First-principles data

Compound & Symmetry & Case & Method & Remark & Result \\
\hline
Ca2AuCu3Ge4 & P-4m2 & neutral Ca vacancy, 30-atom cell & HSEsol & - & density of states within about 0.4 eV of the Fermi level 0.358 states/eV per atom \\
trigonal Al$_5$As$_3$BN$_3$ & P3m1 & P$_\text{N}$ (site 1 of 3), 1 out of 12 & HSE12 & - & density of states within about 0.4 eV of the Fermi level 0.053 states/eV per atom \\
tetragonal LaPd$_6$Zr & P4/mmm & neutral V$_\text{Pd}$ (next to 4 La and 8 Pd), 32-atom supercell & r²SCAN+SOC & - & density of states within about 0.4 eV of the Fermi level 0.187 states/eV per atom \\
Ag4Zn3 & I4/mmm & - & DFT (PBEsol) & doubtful & density of states within about 0.4 eV of the Fermi level 0.279 states/eV per atom \\
trigonal AuCu$_2$Hf$_3$Zn$_3$ & P31m & - & HSE06 hybrid DFT & - & density of states within about 0.4 eV of the Fermi level 0.452 states/eV per atom \\
tetragonal Al$_2$CoMn$_2$Ni$_2$Pt & P$\bar{4}$m2 & - & optPBE-vdW & - & density of states within about 0.4 eV of the Fermi level 0.523 states/eV per atom; spin polarisation near the Fermi level 6.40 %; largest spin moment on one atom 3.170 μB \\
hexagonal CNNbTi & P$\bar{6}$m2 & P$_\text{C}$ (next to 5 Nb), with 16.7% phosphorus & r²SCAN+SOC & - & density of states within about 0.4 eV of the Fermi level 0.460 states/eV per atom \\
tetragonal N$_5$Ta$_4$ & I4/m & - & vdW-DF-C09 & - & density of states within about 0.4 eV of the Fermi level 0.192 states/eV per atom \\
trigonal Hf$_2$NbS$_8$Zr & P$\bar{3}$m1 & - & HSE06+D3(BJ) & - & density of states within about 0.4 eV of the Fermi level 0.175 states/eV per atom \\
rhombohedral Co$_4$Fe$_3$ & R$\bar{3}$m & - & DFT (PBEsol) & - & density of states within about 0.4 eV of the Fermi level 0.855 states/eV per atom; spin polarisation near the Fermi level -55.26 %; largest spin moment on one atom 2.732 μB \\
tetragonal Ag$_2$NbPd$_5$ & I4/mmm & In$_\text{Pd}$ (next to 4 Ag, 2 Nb and 6 Pd), 1 out of 20 & optB88-vdW & - & density of states within about 0.4 eV of the Fermi level 0.501 states/eV per atom \\
rhombohedral Al$_7$Ba$_3$Mg$_2$ & R$\bar{3}$m & Hg$_\text{Al}$ (6-fold site), 1 out of 28 & r²SCAN+SOC & - & density of states within about 0.4 eV of the Fermi level 0.432 states/eV per atom \\
rhombohedral AuMg$_4$Zn$_3$ & R$\bar{3}$m & Pt$_\text{Au}$, 1 out of 4 & HSE06 hybrid DFT & - & density of states within about 0.4 eV of the Fermi level 0.271 states/eV per atom \\
hexagonal BGaNb$_2$ & P6$_3$/mmc & - & r2SCAN meta-GGA & - & density of states within about 0.4 eV of the Fermi level 0.285 states/eV per atom \\
MgGa5 & C2/m & - & N12 & - & density of states within about 0.4 eV of the Fermi level 0.376 states/eV per atom \\
tetragonal La$_2$MgNi$_4$Sb$_3$ & P$\bar{4}$m2 & - & r²SCAN+rVV10 & - & density of states within about 0.4 eV of the Fermi level 0.555 states/eV per atom \\
V2PdAgS4 & P-3m1 & neutral Pd-on-S antisite (next to 1 Ag and 3 V), 32-atom cell & v2-sregTM & - & density of states within about 0.4 eV of the Fermi level 0.443 states/eV per atom \\
tetragonal Mg$_3$Pd$_4$Zr & P4/mmm & neutral V$_\text{Mg}$ (8-fold site), 32-atom supercell & r2SCAN meta-GGA & - & density of states within about 0.4 eV of the Fermi level 0.483 states/eV per atom \\
trigonal CoSi$_4$ & P3$_1$21 & Ni$_\text{Co}$, 1 out of 6 & DFT (PBEsol) & - & density of states within about 0.4 eV of the Fermi level 0.247 states/eV per atom \\
Sn3Ge2 & C2 & Sb substituting for Sn (site 1 of 6), 1 in 18 & r2SCAN meta-GGA & - & density of states within about 0.4 eV of the Fermi level 0.147 states/eV per atom \\
ScHfIrCo & F-43m & neutral Ir-on-Hf antisite, 32-atom cell & DFT-LDA & - & density of states within about 0.4 eV of the Fermi level 0.734 states/eV per atom; spin polarisation near the Fermi level -6.45 %; net spin moment of the cell 6.061 μB; largest spin moment on one atom 0.852 μB \\
trigonal CoO$_6$PbRu & P312 & neutral V$_\text{O}$, 27-atom supercell & HSE06 hybrid DFT & - & density of states within about 0.4 eV of the Fermi level 0.122 states/eV per atom; spin polarisation near the Fermi level 48.41 %; net spin moment of the cell 5.336 μB; largest spin moment on one atom 1.456 μB \\
r-Al$_2$Ti & - & Zn$_\text{Ti}$, 1 out of 8 & DFT (PBEsol) & - & density of states within about 0.4 eV of the Fermi level 0.470 states/eV per atom \\
tetragonal InNi$_2$Np$_2$ & P4/mbm & Sn$_\text{In}$, 1 out of 6 & GAM & not the ground state & density of states within about 0.4 eV of the Fermi level 2.529 states/eV per atom; spin polarisation near the Fermi level 76.12 %; net spin moment of the cell 49.86 μB; largest spin moment on one atom 3.976 μB \\
monoclinic GaSnTe & C2/m & - & TASK & - & density of states within about 0.4 eV of the Fermi level 0.068 states/eV per atom \\
rhombohedral Hf$_5$N$_8$Sc$_3$ & R$\bar{3}$m & neutral Hf$_\text{Sc}$, 32-atom supercell & HSE12s & - & density of states within about 0.4 eV of the Fermi level 0.229 states/eV per atom \\
orthorhombic GeNi$_2$SbZr$_2$ & Fdd2 & Hf$_\text{Zr}$, 1 out of 8 & r²SCAN+rVV10+SOC & - & density of states within about 0.4 eV of the Fermi level 0.384 states/eV per atom \\
NTi$_2$Zn MAX phase & - & As$_\text{N}$, 1 out of 8 & r²SCAN+SOC & - & density of states within about 0.4 eV of the Fermi level 0.532 states/eV per atom \\
TiNiSi4 & C2/m & neutral Ni vacancy, 36-atom cell & HSE06 hybrid DFT & - & density of states within about 0.4 eV of the Fermi level 0.267 states/eV per atom \\
monoclinic AuCa$_2$Sr$_2$ & C2/m & Y$_\text{Sr}$, 1 out of 12 & HSE12s & doubtful: the cells may differ in a second way, such as a distortion that only some of them made, so their differences needn't come from the stated change & density of states within about 0.4 eV of the Fermi level 0.884 states/eV per atom \\
cubic Cu$_3$MoSe$_4$ & P$\bar{4}$3m & - & HSE06 hybrid DFT & - & density of states within about 0.4 eV of the Fermi level 0.562 states/eV per atom \\
tetragonal Mo$_3$Ta$_2$ & I4/mmm & Re$_\text{Mo}$ (14-fold site), 1 out of 15 & HISS & - & density of states within about 0.4 eV of the Fermi level 0.419 states/eV per atom \\